{"compound": "ZnNiO3", "space_group": "R-3, No. 148", "system": "ion: Zn, by: vacancy, directions: 1", "method": "r²SCAN (on a learned potential's structures, which DFT didn't relax again where its forces were small, with any size correction from that potential's own relaxations)", "zinc vacancy migration energy [eV]": 1.23}
{"compound": "ZnBeAlF7", "space_group": "P21/m", "system": "ion: Zn, by: vacancy, directions: 1", "method": "r²SCAN (on a learned potential's structures, which DFT didn't relax again where its forces were small, with any size correction from that potential's own relaxations)", "zinc vacancy migration energy [eV]": 0.13}